Within DFT-PBE, the (010) surface of K2AgTaS4 in Fddd (13.5 Å film) is found to have a mean distance to the nearest neighbour of 2.562 Å, a distance between the film's outermost nuclei of 12.28 Å and a shortest distance between two atoms of 2.287 Å. A neutral In-site vacancy (VIn) in β-indium monoselenide (supercell size: 32 atoms, chemical potential limit: In-rich) was studied in PBE+D3(BJ), where its formation energy equals 2.43 eV. LaLuTaNbO$_8$ in P2, No. 3 was studied in DFT-PBEsol (remark: doubtful), where its mean electron effective mass equals 2.29 m_e. The (10-10) facet of CoPd in R-3m, No. 166 (thickness t = 5.3 Å) was studied in DFT-PBEsol, where its work function equals 4.76 eV. Within DFT-PBEsol, MgZnSe2 in P-4m2 is found to have a static dielectric constant of 8.7. The (0 1 0) facet of Au$_2$Ag in Immm, No. 71 (thickness t = 6.1 Å) was studied in DFT (LDA) (remark: doubtful: it includes the strain energy of another functional's geometry), where its surface energy equals 1.37 J/m2. Within PBE0+D3(BJ), In$_2$Ga$_8$As$_5$Sb$_5$ in P1, No. 1 (remark: doubtful: the step to a band edge, which was taken from another method's bands, may not hold here) is found to have a calculated widest gap near the Fermi level of 0.838 eV and a calculated gap between filled and empty levels of 0.838 eV. Within DFT-PBEsol, CdMnTe$_2$ in P3m1, No. 156 (remark: not the ground state; doubtful: the gap is so narrow that the bands may be inverted) is found to have a hole mass (harmonic mean over directions) of 0.183 m_e. Sb4Se3Te3 in Cm was studied in DFT (LDA), where its volume equals 28.4 Å³/atom. Within PET-OMat-S (machine-learned potential), a neutral Cu-site vacancy (VCu) (site 2 of 2) in Cu$_3$NbSe$_2$S$_2$ in Cmm2, No. 35 (relative to the pure elements, supercell of 32 atoms) is found to have a formation energy of 0.68 eV. Within WC, a (110) film of GaN (about 8 Å thick) is found to have an ionization energy of 5.80 eV. Neutral H in an interstitial position ($\mathrm{H_{i}}$) in TiP-type zirconium monoarsenide (32-atom host supercell) was studied in DFT-PBE, where its density of states within about 0.4 eV of the Fermi level equals 0.377 states/eV per atom. The (0 1 0) facet of Mg$_2$ZnSi$_3$N$_6$ in Cm, No. 8 (thickness t = 9.2 Å) was studied in PW91, where its electron affinity equals 3.45 eV. Within DFT (LDA), the (10-10) surface of Cu2Al3 in P-3m1 (3.6 Å film) is found to have a surface energy of 1.79 J/m2. Mg$_2$AgZn in Fm-3m, No. 225 was studied in DFT-r2SCAN, where its volume equals 17.7 Å³/atom. The (11-20) facet of SrAlSi in P-6m2, No. 187 (thickness t = 6.4 Å) was studied in DFT-r2SCAN (remark: doubtful), where its work function equals 3.54 eV. Within DFT-PBEsol, the (0001) surface of Fe2O3 in R-3c (6.6 Å film) is found to have a distance between the film's outermost nuclei of 5.149 Å. Experiment gives bulk Si3N4 (amorphous) a band gap of 5.0 eV (approximate value). The (0001) facet of β-silicon nitride (thickness t = 5.8 Å) was studied in HSE06@PBE, where its calculated band gap equals 3.72 eV. The (11-20) facet of sodium bismuth sulfide (NaBiS$_2$) in R-3m, No. 166 (thickness t = 8.0 Å) was studied in LAK, where its ionization energy equals 4.98 eV. Within DFT-PBEsol, the (11-20) facet of BaAlSiH in P3m1, No. 156 (thickness t = 10.8 Å) is found to have a distance between the film's outermost nuclei of 10.96 Å and a shortest distance between two atoms of 1.671 Å. Within PBE+D3(BJ), an isolated sheet of HfZrSe$_2$Te$_2$ in C2/m, No. 12 (1L nanosheet) is found to have a mean distance to the nearest neighbour of 2.747 Å, a height between the outermost atoms of 3.772 Å, a lattice constant a of 3.759 Å and a lattice constant b of 6.627 Å. Within DFT-PBEsol, ordered Sn$_{0.75}$Si$_{0.25}$ in I-42d, No. 122 is found to have a formation energy of 0.12 eV/atom. SiC$_3$ in C2, No. 5 was studied in DFT-PBE, where its formation energy equals 0.89 eV/atom. Within r²SCAN+rVV10, the (110) surface of NiCu2 in Fm-3m (5.6 Å film) is found to have a surface energy of 1.73 J/m2. Zn at the Ga position (ZnGa) in Zr$_2$Ga in I4/mcm, No. 140 (1 in every 8 substituted) was studied in MS2, where its density of states within about 0.4 eV of the Fermi level equals 1.034 states/eV per atom. Within DFT-HSE06, Sb at the Mo position (SbMo) (next to 3 S and 3 Se) in ordered MoS$_{1.5}$Se$_{0.5}$ in Pmn2$_1$, No. 31 (x_Sb = 12.5%) is found to have a net spin moment of the cell of 1 μB and a largest spin moment on one atom of 0.310 μB. Within DFT-PBEsol, the (0 0 1) facet of β-iron tetraphosphide (thickness t = 19.2 Å) (remark: doubtful) is found to have a surface energy of 1.07 J/m2. Within GFN1-xTB (tight binding), Ga$_2$ScAlP$_4$ in I2$_1$2$_1$2$_1$, No. 24 is found to have a volume of 21.5 Å³/atom. Within PBE0, Cd₄Hg₂SeSTe₄ in C2 (remark: doubtful: it includes the strain energy of another functional's geometry) is found to have an energy of mixing from Cd2HgSTe2 and Cd2HgSeTe2 in the Imm2 structure of -0.249 meV/atom. Vanadium at the Nb position in NbMoSe$_2$Te$_2$ in P-6m2, No. 187 (x_V = 25%) was studied in r²SCAN+rVV10 (remark: doubtful), where its density of states within about 0.4 eV of the Fermi level equals 0.316 states/eV per atom and its spin polarisation near the Fermi level equals -12.71 %. CoIrNi$_2$Si$_8$ in R-3m, No. 166 was studied in DFT (LDA), where its density of states within about 0.4 eV of the Fermi level equals 0.213 states/eV per atom. The (11-20) facet of HgZnSSe in R3m, No. 160 (thickness t = 6.2 Å) was studied in DFT-PBE, where its electron affinity equals 4.42 eV.